evGW0 from r²SCAN run on TaBO4 [I41/amd] finished: least direct gap by evGW0 = 5.92 eV
evGW0 from r²SCAN run on Ruddlesden-Popper Ba2ZrO4 finished: least direct gap by evGW0 = 5.63 eV
evGW0 from r²SCAN run on pyrochlore Y2Hf2O7 finished: least direct gap by evGW0 = 5.63 eV